Calculated properties

Within MACE-MPA-0 (machine-learned potential), neutral interstitial oxygen (O(i)) in monoclinic CdO3Zn2 (space group P2_1) (24-atom cell, chemical potentials of the pure elements) is found to have a formation energy of 1.37 eV. Within r2SCAN+rVV10, a neutral Al-on-In antisite in InAl3P2Sb2 (space group Cmm2) (32-atom cell, from the pure elements) (remark: doubtful: it includes the strain energy of another functional's geometry) is found to have a formation energy of -0.38 eV. Within r2SCAN+SOC, a neutral platinum monovacancy (V(Pt)) (4-fold site) in tetragonal Ba2Ge4IrPt3 (space group P-4m2) (30-atom cell, chemical potentials of the pure elements) (remark: doubtful: it includes the strain energy of another functional's geometry) is found to have a formation energy of 1.32 eV. Within PBEsol, neutral interstitial germanium (Ge(i)) in tetragonal Ge2Si5 (space group I-4m2) (Ge-rich case, periodic cell with 70 atoms) (remark: doubtful) is found to have a formation energy of 3.22 eV. Within TM, neutral interstitial manganese (Mn(i)) in orthorhombic Cs2Mn3Se4 (space group Ibam) (36-atom cell, chemical potentials of the pure elements) (remark: not the ground state; doubtful: it includes the strain energy of another functional's geometry) is found to have a formation energy of 1.11 eV. Neutral interstitial oxygen (O(i)) in hexagonal Ca2Sb3Sr3 (space group P6_3/mcm) (32-atom cell, chemical potentials of the pure elements) was studied in MACE-MPA-0 (machine-learned potential), where its formation energy equals -5.34 eV. Within r2SCAN, a neutral silver monovacancy (V(Ag)) (next to 5 Ag and 7 Pd) in orthorhombic Ag5Pd7 (space group Pmm2) (Pd-rich case, periodic cell with 36 atoms) is found to have a formation energy of 1.21 eV. A neutral Au interstitial in rock-salt InAs (space group Fm-3m) (32-atom cell, As-rich) was studied in r2SCAN, where its formation energy equals 0.15 eV. A neutral palladium monovacancy (V(Pd)) (13-fold site) in orthorhombic Pd4Sn (space group Fdd2) (Pd-rich case, periodic cell with 30 atoms) was studied in HSE06 (remark: doubtful: it includes the strain energy of another functional's geometry), where its formation energy equals 1.20 eV. Within PBEsol, neutral cobalt on the rhodium site (Co(Rh)) in tetragonal Al3Co2Rh (space group P4/mmm) (24-atom cell, chemical potentials of the pure elements) is found to have a formation energy of 1.00 eV. Within MS-B86bl, neutral indium on the antimony site (In(Sb)) (site 2 of 5) in trigonal Al3In3PSb5 (space group P3m1) (36-atom cell, chemical potentials of the pure elements) (remark: doubtful) is found to have a formation energy of 2.02 eV. Within AM05, neutral interstitial hydrogen (H(i)) in orthorhombic AgNa2P (space group Cmcm) (32-atom cell, chemical potentials of the pure elements) (remark: doubtful: it includes the strain energy of another functional's geometry) is found to have a formation energy of 0.74 eV. A neutral Pb vacancy (next to 4 Se and 2 Te) in Mg2Pb2Se3Te (space group P1) (32-atom cell, from the pure elements) was studied in PBEsol, where its formation energy equals 1.82 eV. A neutral ruthenium monovacancy (V(Ru)) (9-fold site) in tetragonal NbRu4Y3 (space group P4/mmm) (32-atom cell, chemical potentials of the pure elements) was studied in r2SCAN, where its formation energy equals 1.85 eV. Neutral tin on the selenium site (Sn(Se)) (site 4 of 4) in triclinic Pb7Se8Sn (space group P-1) (32-atom cell, chemical potentials of the pure elements) was studied in PBEsol (remark: doubtful), where its formation energy equals 2.25 eV. A neutral H interstitial in Hf3SnSe8 (space group P2/m) (24-atom cell, from the pure elements) was studied in HSE06+D3(BJ) (remark: doubtful: it includes the strain energy of another functional's geometry), where its formation energy equals 0.43 eV. A neutral boron monovacancy (V(B)) (site 1 of 2) in monoclinic B2Ba2ClO6Yb (space group P2_1/m) (48-atom cell, chemical potentials of the pure elements) was studied in TM (remark: doubtful: it includes the strain energy of another functional's geometry), where its formation energy equals 9.38 eV. Neutral interstitial hydrogen (H(i)) in tetragonal AlRh6V (space group P4/mmm) (32-atom cell, chemical potentials of the pure elements) was studied in r2SCAN, where its formation energy equals 0.00 eV. A neutral bismuth monovacancy (V(Bi)) (7-fold site) in monoclinic Bi2MnS4 (space group C2/m) (28-atom cell, chemical potentials of the pure elements) was studied in PET-OMat-S (machine-learned potential) (remark: not the ground state), where its formation energy equals 1.32 eV. Within r2SCAN, a neutral titanium monovacancy (V(Ti)) (site 2 of 2) in monoclinic ordered Hf0.25Zr0.25Ti0.5Si2 (space group Pm) (24-atom cell, chemical potentials of the pure elements) is found to have a formation energy of 3.29 eV. A neutral Se vacancy (site 5 of 9) in Hf4TaSSe9 (space group P1) (30-atom cell, from the pure elements) was studied in optB88-vdW (remark: doubtful: it includes the strain energy of another functional's geometry), where its formation energy equals 3.42 eV. Within PBEsol, a neutral zirconium monovacancy (V(Zr)) (8-fold site) in tetragonal ScSn2Zr3 (space group P-4m2) (24-atom cell, chemical potentials of the pure elements) is found to have a formation energy of 1.14 eV. A neutral silicon monovacancy (V(Si)) (site 1 of 7) in rhombohedral CGe2Si7 (space group R3m) (30-atom cell, chemical potentials of the pure elements) was studied in HSE06 (remark: doubtful: it includes the strain energy of another functional's geometry), where its formation energy equals 2.66 eV. A neutral selenium monovacancy (V(Se)) (site 3 of 3) in triclinic Br2PdSe6 (space group P-1) (27-atom cell, chemical potentials of the pure elements) was studied in HSE06+D3(BJ) (remark: doubtful: it includes the strain energy of another functional's geometry), where its formation energy equals 1.00 eV.